Crystal, Case, Functional, Remark, Result
"Si(100)-(2×1), with one F on each dimer atom", "etch step (*Si)2SiF2 + HCl(g) → (*Si)SiClF2 + *SiH (HCl breaking the Si-Si back bond; once the site has reacted with 1 F2), 1.18 nm² cell", r2SCAN+rVV10, not checked against measurements, adsorption energy E_ads before reaction (negative = exothermic) -0.22 eV; reaction energy from separated reactants to product -0.81 eV
a-SiO₂ with 4.1 OH/nm², "etch step (*O)3Si(OH) + COF2(g) → (*O)3SiF + COF(OH)(g) (COF2 replacing OH), at one SiO₄ unit with initial-state Si–O distances of 1.59, 1.61, 1.64 and 1.65 Å, lateral cell area 1.45 nm²", HSE06-D3(BJ)//r2SCAN+rVV10, "not checked against measurements; one patch of a glass that a learned potential made; one site of one small amorphous model; the surface is metastable, as it has a lower form", E_ads before reaction (negative = bound) -0.43 eV; reaction energy ΔE = E(separated products) − E(separated reactants) -0.69 eV; energy of the adsorbed product state with respect to the separated reactants -1.07 eV; desorption energy of the gaseous reaction product 0.38 eV